[DFT-PBEsol] monoclinic CdZnO2 [Cm, No. 8], (010) slab, slab thickness = 5.1 Å: EA = 4.80 eV
[DFT (r2SCAN)] cubic RuGe [Pm-3m, No. 221], neutral ruthenium-on-germanium antisite, ruthenium-rich, 32 atoms/cell (remark: doubtful): defect formation enthalpy ΔH_f = 1.52 eV